DFT results

At the GGA-PBEsol level, Zr2TiPd3Zn6 (space group Imm2) shows a bulk modulus B of 141 GPa.
According to PET-OMAD-S (machine-learned potential), rhombohedral ordered GaTe0.5Se0.5 (space group R-3m) has a bulk modulus B of 58 GPa.
At the GGA-PBEsol level, orthorhombic MgZrTiO5 (space group Cmc2_1) shows a bulk modulus B of 157 GPa.
At the PET-OMAD-S (machine-learned potential) level, cubic Sr3AuN (space group Pm-3m) shows a bulk modulus B of 43 GPa.